Simulation summary

LaYIn2O6 in P4/mmm
functional: SevenNet-0 (machine-learned potential)
lowest Γ-point phonon frequency excluding acoustic modes (imaginary reported as negative): -237.3 1/cm

Hf1 O4 Si1 in F-43m
functional: DFT (PBE)
lowest Γ-point phonon frequency excluding acoustic modes (imaginary reported as negative): 16.11 1/cm

Co1 Mo1 Ni1 Ti1 in F-43m
functional: PET-OMat-S (machine-learned potential)
lowest Γ-point phonon frequency excluding acoustic modes (imaginary reported as negative): 178.8 1/cm

Mo1 Nb1 S2 Se2 in Cm
functional: GFN1-xTB (tight binding)
lowest Γ-point phonon frequency excluding acoustic modes (imaginary reported as negative): 92.15 1/cm

Ba2 Ge1 Hg1 O5 in Pmm2
functional: MACE-MPA-0 (machine-learned potential)
lowest Γ-point phonon frequency excluding acoustic modes (imaginary reported as negative): -292.7 1/cm

Nb1 W3 in Pm-3m
functional: DFT (PBEsol)
lowest Γ-point phonon frequency excluding acoustic modes (imaginary reported as negative): 102.7 1/cm

HfSnO4 in F-43m
functional: DFT (PBE)
lowest Γ-point phonon frequency excluding acoustic modes (imaginary reported as negative): 11.58 1/cm
mean clamped-ion dielectric constant: 2.288

Mg5 Pb1 S3 Se3 in Cm
functional: PET-MAD-S 1.6+D3(BJ) (machine-learned potential)
lowest Γ-point phonon frequency excluding acoustic modes (imaginary reported as negative): 32.42 1/cm

Ge1 O6 Zn5 in P3m1
functional: SevenNet-0 (machine-learned potential)
lowest Γ-point phonon frequency excluding acoustic modes (imaginary reported as negative): -28.03 1/cm

Ga2PAs in P3m1
functional: DFT (r2SCAN)
lowest Γ-point phonon frequency excluding acoustic modes (imaginary reported as negative): 73.31 1/cm

Al1 In4 P5 in R3m
functional: GFN1-xTB (tight binding)
lowest Γ-point phonon frequency excluding acoustic modes (imaginary reported as negative): 34.74 1/cm

CuPt-ordered GaAlAs2 in R3m
functional: DFT (PBEsol)
lowest Γ-point phonon frequency excluding acoustic modes (imaginary reported as negative): 62.76 1/cm